Calculated properties

crystal, space group, theory, n_∞, high-frequency dielectric constant ε_∞, 589 nm refractive index, Δn(λ → ∞), birefringence Δn at 589 nm, absorption threshold for vertical transitions at α = 1 μm⁻¹ [eV]
BaPt2S3, P41212, r²SCAN shifted to the HSE06 gap, 2.71, 7.35, 3.00, 0.299, 0.501, 2.41